Compound	System	Functional	Remark	abs(ν_imag) at the TS [cm^-1]	Al-C separation at the saddle point for the dissociating bond [Å]	Al-H separation at the saddle point for the dissociating bond [Å]	dTS(C-H), forming bond [Å]
gas-phase reaction AlH2(MeCp) → AlH + MeCpH	MeCpH: 1-methylcyclopentadiene	PBE0-D3(BJ)	a bond opens before this saddle, over an unknown barrier	634	2.373	1.798	1.344